formula	symmetry	system	method	remark	result
WMoS2Se2	P3m1	As substituting for S (site 1 of 4), 1 in 12	r2SCAN+D3(BJ)	doubtful	total magnetic moment per cell 0.205 Bohr magnetons; largest atomic spin magnetic moment 0.038 Bohr magnetons
monoclinic Sn2Ge6S3Se5	Pm, no. 6	2D form, 1-layer	LDA	-	harmonic mean of the directional hole effective masses 0.224 m0
molybdenum monocarbide	-	(11-20)-oriented slab, approx. thickness 7 Å, Ge instead of the outermost C	r2SCAN	-	vacuum work function 4.7 eV
orthorhombic Co2Ni2GeSi3	Amm2, no. 38	-	AM05	-	calculated band-gap energy 0.0 eV
monoclinic CdMnCl4	P2/m, no. 10	2D form, 1-layer	r2SCAN+rVV10	-	electron affinity 3.8 eV
rhombohedral Cs2ZrBr3I3	R3m, no. 160	neutral Zr monovacancy, supercell size: 36 atoms	PBE0	-	calculated E_gap (HOMO-LUMO) 2.181 eV; total magnetic moment per cell 2 Bohr magnetons; largest atomic spin magnetic moment 0.651 Bohr magnetons
rhombohedral ordered AlP0.4As0.6	R3m, no. 160	(11-20) facet, 4.0 Å thick	rSCAN	doubtful: it includes the strain energy of another functional's geometry	surface energy 0.7 J/m²
monoclinic Hf2ZrS6	C2/m, no. 12	2D form, 2 layers thick	PBE+D3(BJ)	-	cleavage energy 0.4 J/m²